ScNiAl2 [Cmcm], (021) surface, no spin | r2SCAN | workfunction: 3.90 eV
Co3 Si1 (110) [I-4] | r2SCAN | workfunction: 4.58 eV
B1 C2 Ta3 (001) [I4_1/amd] | r2SCAN | workfunction: 3.14 eV
Co2 Fe1 Zn1 (311) [Fm-3m] | r2SCAN | workfunction: 4.21 eV
Co2FeAl [P4/mmm], (103) surface | r2SCAN | workfunction: 4.57 eV
Mo4 O5 (001) [I4_1/amd] | r2SCAN | workfunction: 4.81 eV
Mn3 N1 (10-10) [P6_322] | r2SCAN | workfunction: 3.40 eV
B8 Nb3 Sc1 (20-21) [P6/mmm] | r2SCAN | workfunction: 4.31 eV